formula & symmetry & system & theory & result & measured \\
\hline
BiTe2 & C2/m, No. 12 & free-standing 2D crystal, 1 monolayer & r2SCAN+D3(BJ) & CBM effective mass 0.20 mₑ & - \\
Ta4FeP & P4/mcc, No. 124 & neutral antisite P on the Fe sublattice (P_Fe), 24-atom simulation cell & r2SCAN & density of states within about 0.4 eV of the Fermi energy 0.667 states/eV per atom & - \\
Ni3Au3InSn5 & P3m1 & neutral Au vacancy (site 2 of 3), 36-atom cell & r2SCAN & mean radial shift ⟨Δr⟩ of the defect's first neighbours (negative if inward) -0.083 Å; greatest distance moved by any host atom 0.109 Å & - \\
TaTi2Sn2Se10 & C2/m, No. 12 & free-standing 2D crystal, 1 monolayer & r2SCAN+D3(BJ)-ATM & heat of formation -0.77 eV/atom & - \\
ScAl2Si & I-4m2 & - & r2SCAN & density of states within about 0.2 eV of the Fermi energy 0.321 states/eV per atom; average band velocity magnitude at E_F 6.740 10⁵ m/s & - \\
ordered Cd0.4Hg0.4Zn0.2S & F222, No. 22 & Hg-site Ga (Ga_Hg), on 1 of 6 sublattice sites & PBEsol & ΔE_sub -0.37 eV & - \\
Li2LaYTe4 & P2/m, No. 10 & Li-site Na (Na_Li) (site 2 of 2), on 1 of 8 sublattice sites & mBJ & calculated maximum gap around the Fermi energy 1.647 eV; calculated electronic gap between occupied and empty levels 1.647 eV & - \\
LaCu3S3 & R-3 & Bi substituting for S, 1 in 12 & r2SCAN+D4 & calculated maximum gap around the Fermi energy 0.834 eV; calculated electronic gap between occupied and empty levels 0.000 eV & - \\
Pd5Al3 & Pbam, No. 55 & - & rev-vdW-DF2 & density of states within about 0.4 eV of the Fermi energy 0.335 states/eV per atom & - \\
CeNi2Si2 & I4/mmm & (100) surface, 4.0 Å film & HISS & calculated energy band gap 0.00 eV & bulk CeNi2Si2 (I4/mmm): band gap 0 eV (a metal, no gap) \\
Cd2ZnS2Se & Cm, No. 8 & Zn-site Au (Au_Zn), on 1 of 5 sublattice sites & r2SCAN & lattice parameter a 7.127 Å; lattice constant b 12.42 Å; c lattice constant 4.132 Å; mean distance between the dopant and its 4 nearest neighbours 2.570 Å; change in cell volume per atom 0.873 % & - \\
YAl & Pm-3m & (110) surface, 10.1 Å film & HSEsol & density of states within about 0.2 eV of the Fermi energy 0.397 states/eV per atom & - \\